Simulation summary

Formula & Symmetry & Case & Method & Result \\
\hline
MgGe$_2$I$_6$ & C2/m, #12 & ultrathin sheet, 2 layers & r²SCAN+rVV10 & mean distance to the closest neighbouring atom 2.958 Å; height difference Δz between the highest and lowest atoms 10.48 Å; average layer-to-layer distance 6.939 Å \\
BaAgGaGe$_2$ (100) & I$\bar{4}$m2, #119 & 6.9 Å film & r2SCAN & mean distance to the closest neighbouring atom 2.771 Å; separation of the film's two opposite outermost atomic planes 5.056 Å; minimum interatomic distance 2.536 Å \\
LiCl & P42/mnm & (110) surface, 11.6 Å film & HSE06 & mean distance to the closest neighbouring atom 2.276 Å; separation of the film's two opposite outermost atomic planes 10.47 Å; minimum interatomic distance 2.188 Å \\
Pd$_8$AuZn$_2$ (001) & C2/m, #12 & 17.8 Å film & r2SCAN & mean distance to the closest neighbouring atom 2.637 Å; separation of the film's two opposite outermost atomic planes 17.19 Å; minimum interatomic distance 2.554 Å \\
inverse Heusler Fe$_2$CoAl (110) & - & 4.0 Å film & PBEsol & mean distance to the closest neighbouring atom 2.347 Å; separation of the film's two opposite outermost atomic planes 2.428 Å; minimum interatomic distance 2.288 Å \\
BiSb$_2$GaSe$_6$ & Cm, #8 & ultrathin sheet, 1 layer & rVV10 & mean distance to the closest neighbouring atom 2.674 Å; height difference Δz between the highest and lowest atoms 7.393 Å; a-axis length 4.103 Å; lattice parameter b 6.950 Å \\
FeCo$_2$Pt (110) & P4mm, #99 & 5.6 Å film & PBEsol & mean distance to the closest neighbouring atom 2.419 Å; separation of the film's two opposite outermost atomic planes 3.831 Å; minimum interatomic distance 2.320 Å \\
BaNbRhAs$_2$ (100) & I$\bar{4}$m2, #119 & 6.1 Å film & r2SCAN & mean distance to the closest neighbouring atom 2.659 Å; separation of the film's two opposite outermost atomic planes 4.349 Å; minimum interatomic distance 2.433 Å \\
Co$_3$PdNi$_3$ (100) & I4mm, #107 & 3.8 Å film & r2SCAN & mean distance to the closest neighbouring atom 2.340 Å; separation of the film's two opposite outermost atomic planes 3.026 Å; minimum interatomic distance 2.193 Å \\
Sr$_2$AuBi (110) & Fm$\bar{3}$m, #225 & 5.6 Å film & HSE06 & mean distance to the closest neighbouring atom 3.246 Å; separation of the film's two opposite outermost atomic planes 2.966 Å; minimum interatomic distance 3.179 Å \\
Zr$_2$TiCu (110) & P4/mmm, #123 & 4.3 Å film & r2SCAN & mean distance to the closest neighbouring atom 2.637 Å; separation of the film's two opposite outermost atomic planes 2.221 Å; minimum interatomic distance 2.612 Å \\
SrHfP$_2$ (11$\bar{2}$0) & R3m, #160 & 5.7 Å film & r2SCAN & mean distance to the closest neighbouring atom 2.631 Å; separation of the film's two opposite outermost atomic planes 4.498 Å; minimum interatomic distance 2.469 Å \\
Y$_3$ZnGa$_3$Ge$_2$ (10$\bar{1}$0) & P$\bar{6}$2m, #189 & 6.1 Å film & r2SCAN & mean distance to the closest neighbouring atom 2.688 Å; separation of the film's two opposite outermost atomic planes 4.755 Å; minimum interatomic distance 2.597 Å \\
ordered Ta$_{0.5}$Nb$_{0.5}$W$_{0.5}$Mo$_{0.5}$ & - & (110) surface slab, about 9 Å thick, with Cu for the outermost Mo & PBEsol & mean distance to the closest neighbouring atom 2.642 Å; height difference Δz between the highest and lowest atoms 6.621 Å; nearest-neighbor distance between a substituted site and the rest of the film 2.615 Å \\
Ba$_2$Sr$_8$Mg (110) & C2/m, #12 & 6.1 Å film & r2SCAN & mean distance to the closest neighbouring atom 3.906 Å; separation of the film's two opposite outermost atomic planes 6.106 Å; minimum interatomic distance 3.719 Å \\
Na$_3$Sr$_3$Sb$_2$Bi (10$\bar{1}$0) & P$\bar{6}$2m, #189 & 14.2 Å film & HSE06 & mean distance to the closest neighbouring atom 3.199 Å; separation of the film's two opposite outermost atomic planes 12.86 Å; minimum interatomic distance 3.047 Å \\
MgPbSnSe$_3$ (11$\bar{2}$0) & P3m1, #156 & 10.3 Å film & HSE06 & mean distance to the closest neighbouring atom 2.689 Å; separation of the film's two opposite outermost atomic planes 8.886 Å; minimum interatomic distance 2.524 Å \\
BaPtGa & P213 & (001) surface, 6.8 Å film & r2SCAN & mean distance to the closest neighbouring atom 2.624 Å; separation of the film's two opposite outermost atomic planes 5.305 Å; minimum interatomic distance 2.386 Å \\
Ti6O & Cmmm & (010) surface, 4.1 Å film & r2SCAN & mean distance to the closest neighbouring atom 2.141 Å; separation of the film's two opposite outermost atomic planes 2.634 Å; minimum interatomic distance 1.975 Å \\
RhPdZnGa (110) & F$\bar{4}$3m, #216 & 12.7 Å film & r2SCAN & mean distance to the closest neighbouring atom 2.560 Å; separation of the film's two opposite outermost atomic planes 10.98 Å; minimum interatomic distance 2.490 Å \\
ScMo$_5$ (100) & Cmmm, #65 & 11.1 Å film & r2SCAN & mean distance to the closest neighbouring atom 2.644 Å; separation of the film's two opposite outermost atomic planes 9.449 Å; minimum interatomic distance 2.548 Å \\
IrPt & - & (001) film, about 8 Å thick, with Co for the outermost Ir & PBEsol & mean distance to the closest neighbouring atom 2.598 Å; height difference Δz between the highest and lowest atoms 5.631 Å; nearest-neighbor distance between a substituted site and the rest of the film 2.571 Å \\
Ag$_3$Zn$_2$F$_8$ (110) & C2/m, #12 & 11.1 Å film & PBEsol & mean distance to the closest neighbouring atom 2.031 Å; separation of the film's two opposite outermost atomic planes 10.49 Å; minimum interatomic distance 1.892 Å \\
BaCaSi (100) & Pnma, #62 & 16.9 Å film & r2SCAN & mean distance to the closest neighbouring atom 3.118 Å; separation of the film's two opposite outermost atomic planes 15.96 Å; minimum interatomic distance 2.854 Å \\